DFT results

GAM predicts that a (110)-oriented cubic DyPd2In surface in Fm-3m (4.7 Å thin film) has an electron spin polarization in an energy window around EF of -86.11 % and a maximum spin magnetic moment on a single atom of 4.314 Bohr magnetons.

r2SCAN+rVV10 predicts that neutral antisite Pd on the Ge sublattice (PdGe) (next to 4 Ni, 4 Pd and 1 Rh) in tetragonal RhPdNi2Ge2 in P4mm (relative to the pure elements, supercell of 24 atoms) has an energy of formation of 3.04 eV.

r²SCAN predicts that a neutral Y vacancy (next to 2 As, 1 Sb and 3 Se) in Y4SbAsSe2 in P2/m (32-atom cell) has a mean density of states in a window of roughly ±0.4 eV centred on EF of 0.283 states/eV per atom.

r²SCAN gives a substitutional Au impurity at the In site (AuIn) in wurtzite InAs in P63mc (on 1 of 18 sublattice sites) a lattice parameter along the a axis of 4.286 angstrom, a lattice parameter c of 7.098 angstrom, a mean distance between the dopant and its 4 nearest neighbours of 2.533 angstrom and a per-atom volume change ΔV/V0 of -0.878 %.

GGA-PBEsol predicts that Si4CSnGe2 in Cm has a bulk modulus of 84 GPa.

GGA-PBEsol predicts that a (110)-oriented cubic KVCl6 surface in F-43m (6.8 Å thin film) has a surface energy per unit area of 0.04 J m⁻².

HSE predicts that a substitutional Zr impurity at the Sc site (ZrSc) in a sheet of ScSe2 (on 1 of 12 sublattice sites) has a lattice parameter along the a axis of 3.867 angstrom, a b of 7.073 angstrom, a geometric thickness (center to center of the outermost atoms) of 3.405 angstrom, a mean distance between the dopant and its 6 nearest neighbours of 2.705 angstrom and a per-atom area change ΔA/A0 of -0.539 %.

PET-OMat-S (machine-learned potential) predicts that a (100)-oriented tetragonal LuFe2Si2 surface in I4/mmm (7.7 Å thin film) has a surface energy per unit area of 2.17 J m⁻².